Simulation summary

At the PBE0-D3(BJ) level, the gas-phase reaction Mg(OEt)2 → Mg(OEt) + OEt shows a Mg-O distance to the leaving ligand in the reactant of 1.758 Å, a total Wiberg-Mayer bond order to the leaving ligand of 0.31, a relaxed force constant of the bond that breaks of 351 N/m, a Bader charge on the leaving ligand in the reactant of -0.88 e and an electronic dissociation energy to unrelaxed fragments of 380 kJ/mol. According to PBE0-D3(BJ), the gas-phase reaction MgCl(OSiMe3) → MgCl + OSiMe3 has a Mg-O distance to the leaving ligand in the reactant of 1.775 Å, a total Wiberg-Mayer bond order to the leaving ligand of 0.29, a relaxed force constant of the bond that breaks of 351 N/m, a Bader charge on the leaving ligand in the reactant of -0.87 e and an electronic dissociation energy to unrelaxed fragments of 465 kJ/mol.